Simulation summary

According to G0W0@r2SCAN + r2SCAN relaxation energies, Ni on Si's site in HfSiO4 (I41/amd) (remark: less sure for a partly filled d or f shell; a lower state may be missing; an unsure finite-size correction; the carriers may be the host's own; a charge may not be stable; the host's gap may be too narrow; a doubtful quasiparticle; not converged with the cell's size; not checked against measurements) has a transition level above valence band (-3/-4) of 7.46 eV.

According to hybrid DFT (HSE06), a W interstitial defect in baddeleyite-type HfO2 (lowest-energy structure taken separately for each charge) (remark: not checked against measurements) has a transition level above valence band (+2/+1) of 3.87 eV, a pressure coefficient of the transition level's height above the valence band (+2/+1) of 15 meV/GPa and a pressure coefficient of the transition level's depth below the conduction band (+2/+1) of -15 meV/GPa.

According to r2SCAN with HSE06 band edges, a Ru interstitial defect in bixbyite Dy2O3 (remark: a lower state may be missing; less sure for a partly filled d or f shell; an unsure finite-size correction; the host's gap may be too narrow) has a transition level above valence band (+4/+3) of 0.67 eV, a transition level below conduction band (+4/+3) of 4.79 eV, a transition level above valence band (+3/+2) of 1.51 eV and a transition level below conduction band (+3/+2) of 3.94 eV.

According to hybrid DFT (HSE06), a complex of a Te substitutional and an Al substitutional in Si (lowest-energy structure taken separately for each charge) has a transition level above valence band (+1/0) of 1.06 eV, a pressure coefficient of the transition level's height above the valence band (+1/0) of -10 meV/GPa and a pressure coefficient of the transition level's depth below the conduction band (+1/0) of -8 meV/GPa.

At the r2SCAN with HSE06 band edges level, a Cu substitutional on Si in ZrSiO4 (I41/amd) (remark: less sure for a partly filled d or f shell; the host's gap may be too narrow; this method missed its lab check) shows a transition level above valence band (-2/-3) of 5.02 eV and a transition level below conduction band (-2/-3) of 1.43 eV.

According to DD-r2SCAN, Bi on Al's site in α-Al2O3 (R-3c) (net spin 0 μB at charge 0 and 1 μB at charge -1) has a transition level above valence band (0/-1) of 8.08 eV and a transition level below conduction band (0/-1) of 2.07 eV.

At the r2SCAN+rVV10 level, substitutional P on the Mo site in freestanding 2H-MoS2 monolayer (remark: such values missed their lab check) shows a transition level above valence band (+1/0) of 0.10 eV, a transition level below conduction band (+1/0) of 1.67 eV, a transition level relative to the vacuum level (+1/0) of -6.06 eV, a transition level above valence band (0/-1) of 1.00 eV, a transition level below conduction band (0/-1) of 0.77 eV and a transition level relative to the vacuum level (0/-1) of -5.16 eV.

According to G0W0@r2SCAN + r2SCAN relaxation energies, a F substitutional on P in Ga3AlP4 (P-43m) (ordered phase of the alloy) (remark: a charge may not be stable; not converged with the cell's size; not checked against measurements) has a transition level above valence band (0/-2) of 2.31 eV.

At the hybrid DFT (HSE06) level, a complex of a N monovacancy and a Fe substitutional on Ga in GaN (total magnetic moment 5 μB for q = +1 and 4 μB for q = 0) shows a transition level above valence band (+1/0) of 1.54 eV and a transition level below conduction band (+1/0) of 1.67 eV.

At the r2SCAN with HSE06 band edges level, a Pt substitutional on Pb in Pb2ZrTiO6 (R3m) (site 3a, first coordination shell 9 × O, average site–O distance 2.77 Å) (remark: spin-orbit coupling matters here, and is left out; less sure for a partly filled d or f shell; a charge may not be stable; the host's gap is unsure) shows a transition level above valence band (+4/+3) of 0.35 eV, a transition level below conduction band (+4/+3) of 3.53 eV, a transition level above valence band (+3/+2) of 0.51 eV and a transition level below conduction band (+3/+2) of 3.37 eV.

According to rev-vdW-DF2, Ni_ads on free-standing monolayer puckered SnS (remark: the same atoms are lower as another defect; such values missed their lab check) has a transition level above valence band (+1/0) of 0.27 eV, a transition level below conduction band (+1/0) of 1.24 eV and a transition level relative to the vacuum level (+1/0) of -4.52 eV.

At the G0W0@r2SCAN + r2SCAN relaxation energies level, a Re substitutional on Sc in cubic Sc2O3 (site 8a, first coordination shell 6 × O, average site–O distance 2.12 Å) (remark: spin-orbit coupling matters here, and is left out; less sure for a partly filled d or f shell; an unsure finite-size correction; the host's gap may be too narrow; not converged with the cell's size; not checked against measurements) shows a transition level above valence band (+4/+3) of 1.17 eV.

At the DFT (r2SCAN) level, a complex of a C monovacancy and an Al substitutional on Si in 4H-SiC (lowest-energy structure taken separately for each charge) (remark: the spin is unsure; not checked against measurements) shows a transition level above valence band (0/-1) of 2.10 eV, a pressure coefficient of the transition level's height above the valence band (0/-1) of -4 meV/GPa and a pressure coefficient of the transition level's depth below the conduction band (0/-1) of 6 meV/GPa.

According to DD-r2SCAN, a complex of a N substitutional on O and a Ga substitutional on Zr in baddeleyite (ZrO2) (lowest-energy structure taken separately for each charge) (remark: not checked against measurements) has a transition level above valence band (+3/+2) of 1.85 eV, a pressure coefficient of the transition level's height above the valence band (+3/+2) of -16 meV/GPa and a pressure coefficient of the transition level's depth below the conduction band (+3/+2) of 18 meV/GPa.

At the DD-r2SCAN level, a complex of a Sn substitutional on Si and a S substitutional on O in alpha-quartz SiO2 (P3221) (N↑ − N↓ equivalent to 0 μB at q = +2 and 1 μB at q = +1, higher-lying local minimum at q = +1) (remark: it has rearranged away from the named sites; one charge is never the lowest (negative U)) shows a transition level above valence band (+2/+1) of 3.70 eV and a transition level below conduction band (+2/+1) of 6.88 eV.

According to hybrid DFT (HSE06), a complex of a N monovacancy and a Ti substitutional on Si in beta-Si3N4 (N site surrounded by 3 Si atoms averaging 1.73 Å away, m_tot(q = 0) = 1 μB, m_tot(q = -1) = 0 μB) has a transition level above valence band (0/-1) of 2.82 eV and a transition level below conduction band (0/-1) of 2.94 eV.

At the hybrid DFT (HSE06) level, a Pd substitutional on Ga in GaP (remark: less sure for a partly filled d or f shell) shows a transition level above valence band (+1/0) of 0.36 eV, a transition level below conduction band (+1/0) of 1.90 eV, a transition level above valence band (0/-1) of 0.64 eV, a transition level below conduction band (0/-1) of 1.62 eV, a transition level above valence band (-1/-2) of 1.48 eV and a transition level below conduction band (-1/-2) of 0.78 eV.

At the G0W0@r2SCAN + r2SCAN relaxation energies level, Re on Ga's site in Ga7AlAs8 (F-43m) (an ordered alloy, on the 4a site with 4 As neighbours at a mean 2.46 Å) (remark: spin-orbit coupling matters here, and is left out; less sure for a partly filled d or f shell; not converged with the cell's size; not checked against measurements) shows a transition level above valence band (+1/0) of 0.40 eV.

According to G0W0@r2SCAN + r2SCAN relaxation energies, a Gd substitutional on Nb in ferroelectric LiNbO3 (R3c) (remark: the host's gap is unsure; the carriers probably lie mostly on the host's atoms; not converged with the cell's size; not checked against measurements; 4f levels left out) has a transition level above valence band (+4/+2) of 1.13 eV and a transition level above valence band (+2/-2) of 1.35 eV.

At the DFT (r2SCAN) level, a Cr substitutional on Ti in rutile (TiO2) (total magnetic moment 1 μB for q = +1 and 2 μB for q = 0) (remark: depends on the cell's size; this method missed its lab check) shows a transition level above valence band (+1/0) of 0.53 eV and a transition level below conduction band (+1/0) of 1.69 eV.

At the HISS level, interstitial O in HfZrO4 (Pc) (N↑ − N↓ equivalent to 0 μB at q = +2 and 1 μB at q = +1, higher-lying local minimum at q = +2) (remark: one charge is never the lowest (negative U); the host itself traps this carrier about as well; this method missed its lab check) shows a transition level above valence band (+2/+1) of 0.87 eV and a transition level below conduction band (+2/+1) of 5.63 eV.

According to DD-r2SCAN, a complex of a H interstitial defect and a Zn monovacancy in ZnTe (lowest-energy structure taken separately for each charge) (remark: not checked against measurements) has a transition level above valence band (0/-1) of 0.23 eV, a pressure coefficient of the transition level's height above the valence band (0/-1) of -13 meV/GPa and a pressure coefficient of the transition level's depth below the conduction band (0/-1) of 118 meV/GPa.

According to DD-r2SCAN, a Cd substitutional in C (Fd-3m) (total magnetic moment 2 μB for q = 0 and 1 μB for q = -1) has a transition level above valence band (0/-1) of 2.70 eV and a transition level below conduction band (0/-1) of 2.88 eV.

According to DFT (r2SCAN), a Mo interstitial defect in GaAs (total magnetic moment 2 μB for q = +2 and 1 μB for q = +1) (remark: this method missed its lab check) has a transition level above valence band (+2/+1) of 0.19 eV and a transition level below conduction band (+2/+1) of 0.77 eV.